First-principles data

compound & space group & theory & result \\
\hline
At$_2$Gd$_2$Si & #164 & r2SCAN+rVV10 & energy offset ΔE to the next same-spin valence band 0.00 eV \\
Li2CdCrCl6 & P1 & r2SCAN+U & energy offset ΔE to the next same-spin valence band 0.91 eV \\
F$_5$O$_7$V$_4$ & #1 & r2SCAN+U & energy offset ΔE to the next same-spin valence band 1.30 eV \\
K3NiO2 & P41212 & r²SCAN & energy offset ΔE to the next same-spin valence band 0.00 eV; energy offset to the valence-band maximum of the other spin channel 0.50 eV \\
MgV4O9 & P4/n & r2SCAN+U & energy offset ΔE to the next same-spin valence band 0.00 eV \\
CeK$_3$O$_6$Sb$_2$ & #164 & r2SCAN+U & energy offset ΔE to the next same-spin valence band 2.55 eV; energy offset to the valence-band maximum of the other spin channel 2.52 eV \\
C$_{12}$H$_{16}$Cu$_3$N$_{16}$O$_2$ & #12 & r2SCAN+rVV10 & energy offset ΔE to the next same-spin valence band 0.00 eV \\
H$_8$Na$_3$W & #121 & r²SCAN & energy offset ΔE to the next same-spin valence band 1.80 eV \\
Cs$_2$F$_4$O$_2$Pu & #12 & r²SCAN & energy offset ΔE to the next same-spin valence band 0.32 eV; energy offset to the valence-band maximum of the other spin channel 0.87 eV \\
CrNO$_5$Ta$_2$ & #4 & r2SCAN+U & energy offset ΔE to the next same-spin valence band 0.56 eV \\
Tl6MnBr8 & Fm-3m & r2SCAN+U+rVV10 & energy offset ΔE to the next same-spin valence band 0.00 eV \\
plutonium pentafluoride & #87 & r2SCAN+rVV10 & energy offset ΔE to the next same-spin valence band 0.10 eV \\
CsFeO$_8$Se$_2$ & #164 & r2SCAN+U & energy offset ΔE to the next same-spin valence band 0.00 eV \\
EuI2 & Pbca & r2SCAN+rVV10 & energy offset ΔE to the next same-spin valence band 0.00 eV; energy offset to the valence-band maximum of the other spin channel 2.41 eV \\
CaCrCs$_2$I$_6$ & #12 & r2SCAN+U+rVV10 & energy offset ΔE to the next same-spin valence band 0.89 eV \\
O$_5$PuY & #15 & r²SCAN & energy offset ΔE to the next same-spin valence band 0.00 eV \\
TlNiInBr6 & P312 & r2SCAN+U+rVV10 & energy offset ΔE to the next same-spin valence band 0.13 eV \\
Br$_8$Ca$_2$MnNa & #10 & r2SCAN+U+rVV10 & energy offset ΔE to the next same-spin valence band 0.01 eV \\
FeHgNpO$_6$ & #102 & r2SCAN+U & energy offset ΔE to the next same-spin valence band 0.23 eV \\
Lu$_3$O$_7$Ru & #38 & r²SCAN & energy offset ΔE to the next same-spin valence band 0.00 eV \\
SrTb2Fe2O7 & P42/mnm & r2SCAN+U & energy offset ΔE to the next same-spin valence band 0.00 eV \\
CoRbS$_3$Zr & #11 & r²SCAN & energy offset ΔE to the next same-spin valence band 0.44 eV \\
MnFe(PO4)2 & Pmc21 & r2SCAN+U & energy offset ΔE to the next same-spin valence band 0.37 eV \\
AcFe2PaO8 & I-4m2 & r2SCAN+U & energy offset ΔE to the next same-spin valence band 0.16 eV \\